Simulation summary

With ωB97X-D3(BJ), we obtain for the transition state of the gas-phase ligand exchange TaHBr4 + SiH4 → TaH2Br3 + SiH3Br (singlet path) a length of the forming Si–Br bond of 2.47 Å and a MBO of the forming Si–Br bond of 0.67.